First-principles data

| Crystal | System | Theory | Remark | ΔEf [eV/atom] |
|---|---|---|---|---|
| SbGaSe2Te | 2D form | GGA-PBEsol | doubtful: it includes the strain energy of another functional's geometry | -0.2 |